Calculated properties

At the r2SCAN molecular dynamics level, the recoil ejection of SiO from the surface of β-Si3N4(10-10) surface, modified from bare by replacing 2 N with 3 O (3.0 nm⁻²) (20.83 eV outward normal kick, whole SiO moiety with shared ligands, anchored by 1 Si-N, 2 Si-O and 1 O-Si bonds, Si 1.04 Å below the highest atom, 1.32 nm² cell, 0 K, 1 trajectory) shows a spin magnetic moment within the atom-centered spheres of the SiO at 83.52 fs into the trajectory of 0.36 μ_B and a spin magnetic moment within the atom-centered spheres of the SiO at 108.26 fs into the trajectory of 0.11 μ_B.